DFT results

According to PBE, KBa2Au3 (P-3m1) has an E_form of -0.59 eV/atom.
At the r²SCAN, fully quasi-harmonic level, antiperovskite InNNi3 shows a r2SCAN full-QHA average linear CTE at room temperature of 12.1 ppm/°C.
According to r2SCAN, hexagonal B2PV2 (P-6m2) has a net spin moment of 0.00 Bohr magnetons per atom.
According to r2SCAN, monoclinic AlLaPbS4 (P2_1) has an E_form of -1.53 eV/atom.